Within rev-vdW-DF2//r2SCAN+rVV10, benzenethiol adsorbed on clean ruthenium (0001) surface (1.01 nm² periodic slab model) (remark: this method missed its lab check on desorption) is found to have an adsorption energy of the intact molecule, negative when bound of -3.16 eV.